DFT results

Sm₃CeK₄S₈ in R-3m was studied in r²SCAN+rVV10, where its formation energy equals -2.17 eV per atom.
Al₃Cu in P4₂/n was studied in r²SCAN, where its perceptual lightness L* equals 92, its CIELAB a* (+ red, − green) equals -1, its b* (CIELAB color) equals -2 and its CIELAB chroma equals 2.
Within r²SCAN, Zn₂MgY₂ in Cmmm is found to have an elastic modulus c11 of 107 GPa, an elastic modulus c12 of 42.9 GPa, an elastic modulus c13 of 42.8 GPa, an elastic modulus c22 of 93.6 GPa, an elastic modulus c23 of 34.9 GPa and an elastic modulus c33 of 70.8 GPa.
Y2ScAgC in P4/mmm was studied in r²SCAN, where its wavelength of the reflectance dip equals 600 nm and its minimum reflectance of the dip equals 37 %.
Within r²SCAN, Ru₆TaY₅ in Immm is found to have an elastic modulus c44 of 49.1 GPa, an elastic modulus c55 of 84.9 GPa and an elastic modulus c66 of 47.2 GPa.
Within HSE, MnYbF₆ in P-1 is found to have a calculated energy gap of 3.32 eV.
Ga₂NiGeO₆ in C2/c was studied in r²SCAN+U, where its elastic modulus c46 equals 16.9 GPa.
Within r²SCAN, Pt₁₄PdW in P4/mmm is found to have a W 5d projected DOS at the Fermi level (states/eV per W atom) of 0.87, a Pd 4d projected DOS at the Fermi level (states/eV per Pd atom) of 1.24 and a Pt 5d projected DOS at the Fermi level (states/eV per Pt atom) of 1.20.
ScZnLa₂S₅ in Cmc2₁ was studied in r²SCAN, where its distance between the nearest zinc and sulfur atoms equals 2.27 Å, its distance between the nearest scandium and sulfur atoms equals 2.57 Å and its distance between the nearest lanthanum and sulfur atoms equals 2.93 Å.
Within r²SCAN shifted to the HSE06 gap, AlPO₄-31 in R-3 is found to have an E_onset (direct absorption, α = 1/μm) of 9.00 eV, a calculated blueshift of the absorption onset from the bandgap of 1.44 eV, an E_onset (direct absorption, α = 10/μm) of 9.56 eV, a direct-transition absorption coefficient α(589 nm) of 0.00 per μm and an ideal solar cell efficiency η (thickness L = 0.5 μm, direct absorption) of 0.0 %.
Pd₂Ba₃Sb₃ in Cmcm was studied in r²SCAN+rVV10, where its calculated energy gap including spin-orbit interaction equals 0.00 eV.
Cu₂AgNaSe₂ in P-3m1 was studied in r²SCAN, where its C_abs/V of a small sphere in water (400–700 nm) equals 5.3 μm²/μm³ and its C_abs/V of a small sphere in water (700–1350 nm) equals 2.1 μm²/μm³.
Cu₃Mg in Pm-3m was studied in r²SCAN, where its perceptual lightness L* equals 83, its CIELAB a* (+ red, − green) equals 16, its b* (CIELAB color) equals 13 and its CIELAB chroma equals 21.
The 121Sb Mössbauer parameters of Rh₅Ta₄Sb₅ in I-4 was studied in r²SCAN, where its average Mössbauer isomer shift (IS) referenced to InSb equals 2.24 mm/s.
PtHgCuO₄ in Imma was studied in r²SCAN+U, where its formation energy equals -0.69 eV per atom.
Within r²SCAN, Gd₂GeO₅ in P2₁/c is found to have an average QTAIM atomic volume of Gd of 14.5 Å^3, an average QTAIM atomic volume of Ge of 8.1 Å^3 and an average QTAIM atomic volume of O of 14.5 Å^3.
Within r²SCAN+rVV10, CrTl₃Sb₂Se₆ in C2/m is found to have a volume of 26.5 A^3/atom.
Within r²SCAN, Ta4AuSiC2 in P-6m2 is found to have a hyperbolic bandwidth of 0.00 eV and a mean interband ε″ (800–2500 nm) of 39.
Within r²SCAN+U, Mn₃P₂O₈ in P-1 is found to have an average QTAIM atomic volume of Mn of 11.4 Å^3, an average QTAIM atomic volume of P of 2.7 Å^3 and an average QTAIM atomic volume of O of 14.7 Å^3.
Within r²SCAN, In₄Ir₂Y₃ in P-6 is found to have a mean interband ε″ (800–2500 nm) of 29.
FeMn in P-3m1 was studied in r²SCAN, where its unscreened Drude plasma frequency ħω_p equals 3.51 eV, its minimum unscreened ħω_p over polarizations equals 2.54 eV, its lowest plasmon energy equals 9.27 eV, its localized surface plasmon resonance quality factor −ε1/ε2 at 633 nm equals 0.11, its absorptance averaged over the solar spectrum in the opaque limit equals 38 % and its daylight transmittance of a 10 nm film equals 23 %.
Within r²SCAN, AlPdZr₄ in I422 is found to have a Zr 4d projected DOS at the Fermi level (states/eV per Zr atom) of 1.24, a Pd 4d projected DOS at the Fermi level (states/eV per Pd atom) of 0.26 and an Al 3p projected DOS at the Fermi level (states/eV per Al atom) of 0.35.
C22H34CoN2O20Zn in P-1 was studied in r²SCAN+U+rVV10, where its electron m* at 3° relative to the a axis equals 5.7 m₀, its electron effective mass at 9° from [01−1] equals 10 m₀ and its electron effective mass at 9° from [011] equals 20 m₀.
Within r²SCAN, AuRhLa₂ in R-3m is found to have an imaginary dielectric function ε2 (interband only) at 0.5 eV of 49, an imaginary dielectric function ε2 (interband only) at 0.75 eV of 19, an imaginary dielectric function ε2 (interband only) at 1 eV of 18, an imaginary dielectric function ε2 (interband only) at 1.25 eV of 27, an imaginary dielectric function ε2 (interband only) at 1.5 eV of 30 and an imaginary dielectric function ε2 (interband only) at 2 eV of 19.
Nb₃SnO₆ in P6₃/mcm was studied in r²SCAN, where its elastic modulus c11 equals 340 GPa, its elastic modulus c12 equals 101 GPa, its elastic modulus c13 equals 27.7 GPa, its elastic modulus c33 equals 189 GPa and its elastic modulus c44 equals 18.6 GPa.
Within r²SCAN, HfAuN in Pmmn is found to have a calculated energy gap including spin-orbit interaction of 0.00 eV.
Within r²SCAN, NbGa2 in I41/amd is found to have a perceptual lightness L* of 76, a CIELAB a* (+ red, − green) of 1, a b* (CIELAB color) of 9 and a CIELAB chroma of 9.
Cs2PdSeS in Imm2 was studied in HSE, where its calculated energy gap equals 2.04 eV.
Within r²SCAN+rVV10 shifted to the HSE06 gap, UOSeI in R3m is found to have a calculated blueshift of the absorption onset from the bandgap of 0.54 eV, an E_onset (direct absorption, α = 10/μm) of 1.56 eV, a direct-transition absorption coefficient α(589 nm) of 30 per μm and an ideal solar cell efficiency η (thickness L = 0.5 μm, direct absorption) of 14.7 %.
Within r²SCAN, La2Pd4Ge3Sb in P-4m2 is found to have a C_abs/V of a small sphere in water (400–700 nm) of 23 μm²/μm³ and a C_abs/V of a small sphere in water (700–1350 nm) of 7.2 μm²/μm³.
V5W5Si6 in Amm2 was studied in r²SCAN, where its average QTAIM charge of V equals 0.88 e, its average QTAIM charge of W equals 0.26 e and its average QTAIM charge of Si equals -0.95 e.
NaInO2 in R-3m was studied in r²SCAN, where its effective mass of holes in the a–b plane equals 2.1 m₀ and its m*h,∥c equals 13 m₀.